Formula, Case, Theory, Remark, Result
reaction AlH2(iPr-amd)* → AlH(iPr-amd)* + H* on Al-terminated Ni2Al3(10-11), "iPr-amd: N,N'-diisopropylacetamidinate", RPBE//rev-vdW-DF2, the top lies below the separated reactants or products, forward activation barrier from the adsorbed reactant -0.53 eV; apparent activation energy relative to the gas-phase reactant -0.73 eV
single-layer CuGaP2Se6 with the CuInP2S6 structure, "row-wise antipolar order (alternate rows of unit cells flipped), polar-phase lattice constants", r²SCAN+rVV10, not checked against measurements, E_rel (reference: polar phase) -44.5 meV per 10-atom cell
reaction TiCpCl3* → Ti(cyclo[CCHCHCHCH])Cl3* + H* on Al-terminated Al3Ti(110) precovered with 8.6 Cl per nm², surface cell area 1.4 nm², r²SCAN+rVV10//rev-vdW-DF2, "the same calculation in rev-vdW-DF2 missed its lab check on clean surfaces' barriers; the surface itself rearranges; an adsorbed state may be short-lived; the layer rearranges into a higher form than its reference, and a lower one may exist; may include a further rebuilding of the surface; the layer is metastable", forward activation barrier from the adsorbed reactant 2.08 eV
"thermal ALD of CuAl2 on Al/Cu-terminated θ-CuAl2(101) from Cu(P(CH3)3)Cp, then Al(N(CH3)2)3, then H2", "doses: 10 Pa for 2 s then 100 Pa for 10 s then 100 Pa for 10 s, with 5 s purges", a mean-field microkinetic model on RPBE//rev-vdW-DF2 (worse than guessing on published processes), "this model missed its lab check; the precursor already loosens a ligand as it lands; the model has no sink for the precursor's carbon, so any that stays limits growth; saturation is unsure, as dense layers rebuild the surface; no growth of CuAl2, with solid C favoured; that may be false, as this functional puts deposition too far uphill; not yet steady", net Al atom uptake per ALD cycle at 200 °C 0.00 atoms/nm²; net Cu atom uptake per ALD cycle at 200 °C 0.028 atoms/nm²